amorphous InGaZnO4 (cooled at 270 K/ps), Ga atom (bonded to 4 O; 3.69 Å from the defect) at interstitial H (charge -1; as a hydroxyl; nearest metals Ga at 2.3 Å, Ga at 2.6 Å, In at 2.9 Å, Ga at 2.9 Å and Zn at 3.0 Å) / DFT (r2SCAN) (remark: not checked against measurements; a learned potential made the glass; metals trap two of the electrons, and in HSE06 such forms are almost never as stable as charge +1; includes a lasting rearrangement of the glass; without the cell's charged background, about 0.2 eV higher per unit of positive charge; with the core hole its sign may differ) / Ga 1s binding energy shift without final-state effects, relative to the Ga average in the defect-free film: 0.15 eV / initial-state Ga 1s core-level binding energy shift relative to the same atom in the defect-free structure: -0.08 eV